Simulation summary

HSE06 run on alpha-quartz silica, boron-sulfur pair (B(Si)–S(O)), charge 0, spin 1/2, about C1 symmetry, nucleus: O with 2 Si at 1.61 Å, 3.19 Å from the atom with the most spin finished: oxygen-17 hyperfine interaction tensor eigenvalue closest to zero = -4.33 MHz, intermediate-magnitude principal value of the ¹⁷O hyperfine tensor = -4.35 MHz, ¹⁷O principal hyperfine coupling constant (largest in magnitude) = -10.0 MHz, core-polarisation term of the isotropic ¹⁷O HFCC = 1.27 MHz
r²SCAN run on the Σ7 (21-30)[0001] symmetric tilt grain boundary in hcp Ru, pulled along its normal at 0 K with the lateral lattice held, 54-site bicrystal 4.3 Å across at its narrowest with boundaries 12 Å apart, 450 eV cutoff, strain counted from the clean bicrystal's length finished: most-elongated Ru-Ru bond distance at the stress peak = 4.22 Å, largest inscribed-sphere radius at maximum stress, to the nearest nucleus = 2.5 Å, max. lateral slip, neighbouring atoms, at peak stress = 0.4 Å
r2SCAN on HSE06 geometries run on alpha-alumina, nitrogen-zirconium pair (N(O)–Zr(Al)), charge +1, spin 1/2, about C1 symmetry, nucleus: Al with 5 O at 1.86 to 2.00 Å and 1 N at 1.91 Å, 1.91 Å from the atom with the most spin finished: aluminum-27 nuclear quadrupole coupling eQV_zz/h = -5.10 MHz, net spin within the atom's Voronoi cell = -0.001 electrons
PBEsol ΔSCF on r2SCAN+rVV10 geometries run on fluorinated (-111) surface of monoclinic HfO2 with 18.3 F atoms per nm², Mo atom (bonded to 6 F) of intact adsorbed MoF6, coverage 0.76 per nm² (remark: its lab check passed, but had no case like this; the surface is metastable, as it has a lower form; its calibration, in a metal, may not carry over; a bond of the surface opens; less sure, as electrons probably drifted into a level that the hole pulls down; functionals disagree widely; less sure for a transition metal in a compound) finished: Mo 3d5/2 binding energy (referenced to the vacuum level of the adsorbate-free surface, calibrated to one measured line) = 241.75 eV
HSE06 on r2SCAN geometries run on MgO(100) with each replaced O exchanged for 2 Cl, 5.7 per nm², starting from the bare surface, recoil ejection of Mg from the surface, kick along the outward normal to the Mg atom, which has 6 Mg-Cl bonds to the surface and lies 1.42 Å below the highest atom, 1.41 nm² cell at 0 K (remark: not checked against measurements) finished: neutral Mg removal energy at frozen geometry = 9.90 eV
TASK on r2SCAN+rVV10 geometries run on a shorted capacitor of polar (Pca21) Hf0.5Zr0.5O2 (001) on Ti-ended TiN(111) and under Au(111), 8 cation planes thick, ordered alloy, rock-salt TiN and fcc Au strained to fit the film, abrupt single-domain model, polarization counted from cubic fluorite (remark: not checked against measurements; an electrode reconstructed; such voltages were far off in lab checks, mostly with the wrong sign) finished: built-in potential difference at zero D field (electron SBH, top minus bottom) = 2.21 V
RPBE//rev-vdW-DF2 run on SiH(CH3)3 adsorbed on Mo(110) precovered with 8.0 Cl per nm², 1.12 nm² cell (remark: the same calculation in rev-vdW-DF2 missed its lab check on clean surfaces; an adsorbed state may be short-lived; it may split as it lands) finished: change in adsorption energy relative to the clean surface (positive = weaker binding) = -0.18 eV
r²SCAN run on an O vacancy with added F near the interface of amorphous ZrO2 on amorphous Al2O3, 1.9 Å into the amorphous Al2O3 from interface 1 (remark: one site in one model; includes a wider rearrangement of the stack; not checked against measurements) finished: binding energy versus interstitial F 5.5 Å into amorphous Al2O3, positive if bound, n-type limit with EF at the a-ZrO2 CBM = 0.60 eV